Calculated properties

Crystal; Space group; System; Theory; Remark; Electron affinity [eV]
rhombohedral BiSbSeTe2; R3m; free-standing 2D crystal, 1L nanosheet; revPBE+D3(BJ); doubtful; 4.11
GaAl2PAs2; Imm2; (010) surface, 12.0 Å film; DFT-PBE; -; 4.14
SnS2; -; sheet; hybrid DFT (HSE06); -; 4.88
(100) tetragonal zirconium silicate surface; I-4m2; 3.7 Å thick; DFT-PBEsol; -; 3.58
(11-20) trigonal Pb3C2Ge surface; P3m1; 5.9 Å thick; WC; -; 3.63
gallium(III) selenide; -; thin (010)-oriented layer, thickness t ≈ 12 Å; HSE06@PBE; -; 3.78
(001) monoclinic Ga2Al2GeO8 surface; C2/m; 15.2 Å thick; DFT-PBEsol; -; 5.31
monoclinic ZrSn2S6; C2/m; free-standing 2D crystal, 2-layer; r²SCAN+D3(BJ); -; 5.65
lithium zinc phosphide; -; thin (110)-oriented layer, t ≈ 8 Å, outermost Li atoms replaced with Cu; DFT (r2SCAN); -; 3.72
WMoS4; Pmmn; sheet, 3 layers; DFT (LDA); -; 4.49
(11-20) trigonal SnGe2SeTe2 surface; P3m1; 6.4 Å thick; rSCAN; doubtful: the cell's symmetry or starting geometry may have kept it from a lower structure; 4.31
CdSnSb2; P3m1; (11-20) surface, 9.2 Å film; DFT (LDA); -; 4.53